Q: What does r2SCAN meta-GGA give for La₂O₂(O₂) (space group C2/m, monoclinic)?
A: The ε_inf is 4.09, the ionic contribution to the dielectric constant is 11.4, the index of refraction is 2.02, the birefringence magnitude is 0.064, the reflectance in the transparent region below the gap is 0.114 and the optical polarizability is 11.3 Å³ per formula unit.

Q: What does r2SCAN meta-GGA give for CaMg2As2 (space group P-3m1)?
A: The dominant Raman mode frequency is 170 cm^-1, the percent of the area under the Raman spectrum due to the strongest band is 46, the scattering efficiency of the strongest Raman line is 630 ×10⁻⁹ per cm per sr, the Raman scattering efficiency dS/dΩ summed over all modes is 1400 ×10⁻⁹ per cm per sr and the average ion-clamped dielectric constant is 7.67.

Q: What does r²SCAN+SOC give for CdSb₂ (space group I4₁22, tetragonal) (remark: The undoped crystal's own electrons and holes change the coefficient by 10 μV/K or more up to 10¹⁸ per cm³ at 300 K, up to 10¹⁹ at 600 K and up to 10²⁰ at 900 K, and the second set's often at heavier doping and lower temperature too. Those values, of which some even have their sign reversed, hang on the gap, and on giving electrons and holes the same relaxation time. r2SCAN usually makes a gap too narrow. HSE06 gives these bands a gap of 0.34 eV)?
A: The intrinsic conductivity normalised by the relaxation time τ at 300 K is 0.067 ×10¹⁸ per Ω m s, the intrinsic conductivity normalised by the relaxation time τ at 600 K is 0.86 ×10¹⁸ per Ω m s and the intrinsic conductivity normalised by the relaxation time τ at 900 K is 3.0 ×10¹⁸ per Ω m s.

Q: What does HSE06+SOC give for holes in TeSeO (space group P21/m)?
A: The thermoelectric power at 600 K and a carrier density of 1e+18 cm⁻³ is 605 uV/K, the thermoelectric power at 600 K and a carrier density of 1e+19 cm⁻³ is 408 uV/K, the thermoelectric power at 600 K and a carrier density of 1e+20 cm⁻³ is 221 uV/K and the thermoelectric power at 600 K and a carrier density of 1e+21 cm⁻³ is 90 uV/K.

Task: estimate the r²SCAN and r²SCAN+rVV10 result for defect chalcopyrite CdGa2Te4 (space group I-4).
Answer: largest linear electro-optic coefficient 6.43 pm/V, largest product of the cubed refractive index and the Pockels coefficient 165 pm/V and largest electro-optic n³r normalised to the permittivity along the field 14.5 pm/V

Task: estimate the r2SCAN meta-GGA result for Mg₂RuH₄ (space group Cmcm, orthorhombic).
Answer: averaged LO-phonon energy ELO 47 meV

Task: estimate the r2SCAN meta-GGA result for half-Heusler YNiBi (remark: signs depend on the cell's orientation).
Answer: piezoelectric modulus d14 5.1 pC/N

Task: estimate the r2SCAN meta-GGA result for Ba₂Mn₃As₂O₂ (space group I4/mmm, tetragonal).
Answer: Ba-projected ⟨ωph⟩ 102 cm^-1, Mn-projected ⟨ωph⟩ 174 cm^-1, As-projected ⟨ωph⟩ 152 cm^-1 and O-projected ⟨ωph⟩ 292 cm^-1

Q: What does r2SCAN meta-GGA give for HgBeS2 (space group I-42d)?
A: The Froehlich coupling parameter of the electron polaron is 1.00, the e⁻ polaron binding energy is 27 meV, the m*_pol (electron) is 0.29 m_0, the Fröhlich coupling constant α for holes is 1.60, the stabilisation energy of the hole polaron is 44 meV and the effective mass of the hole polaron is 0.88 m_0.

Task: estimate the r²SCAN+SOC result for rock-salt SnTe (space group Fm-3m) (remark: The undoped crystal's own electrons and holes change the coefficient by 10 μV/K or more up to 10¹⁸ per cm³ at 300 K, up to 10¹⁹ at 600 K and up to 10²⁰ at 900 K, and the second set's often at heavier doping and lower temperature too. Those values hang on the gap, and on giving electrons and holes the same relaxation time. r2SCAN usually makes a gap too narrow. HSE06 gives these bands a gap of 0.06 eV).
Answer: intrinsic conductivity normalised by the relaxation time τ at 300 K 0.28 ×10¹⁸ per Ω m s, intrinsic conductivity normalised by the relaxation time τ at 600 K 3.0 ×10¹⁸ per Ω m s and intrinsic conductivity normalised by the relaxation time τ at 900 K 9.5 ×10¹⁸ per Ω m s

Task: estimate the r2SCAN meta-GGA result for Ba3ZnIr2O9 (space group P63/mmc).
Answer: one-dimensional rms displacement of Ba atoms at 298 K 0.085 Å, one-dimensional rms displacement of Zn atoms at 298 K 0.080 Å, one-dimensional rms displacement of Ir atoms at 298 K 0.061 Å and one-dimensional rms displacement of O atoms at 298 K 0.094 Å

Task: estimate the HSE06+SOC result for Sr₅Bi₂O₂ (space group P4/mmm, tetragonal).
Answer: intrinsic a-axis thermopower at 300 K 810 uV/K, intrinsic a-axis thermopower at 600 K 430 uV/K, intrinsic a-axis thermopower at 900 K 299 uV/K, intrinsic Scc(300 K) -1004 uV/K, intrinsic Scc(600 K) -543 uV/K and intrinsic Scc(900 K) -364 uV/K

Q: What does r²SCAN+rVV10 give for BaCaAgBi (space group F-43m, cubic)?
A: The Ba-projected ⟨ωph⟩ is 85 cm^-1, the Ca-projected ⟨ωph⟩ is 120 cm^-1, the Ag-projected ⟨ωph⟩ is 49 cm^-1 and the Bi-projected ⟨ωph⟩ is 66 cm^-1.

Task: estimate the r2SCAN meta-GGA result for NiAsSe (space group P2₁3, cubic).
Answer: averaged Ni self-IFC 141 N/m, averaged As self-IFC 147 N/m and averaged Se self-IFC 141 N/m

Q: What does r²SCAN+rVV10 and r²SCAN give for Ba2Ca3Sb4 (space group P21/c)?
A: The averaged LO-phonon energy ELO is 18 meV.

Task: estimate the r²SCAN+U result for Ba3Cr2O8 (space group C2).
Answer: Cr–O nearest-neighbor distance 1.68 Å and Ba–O nearest-neighbor distance 2.63 Å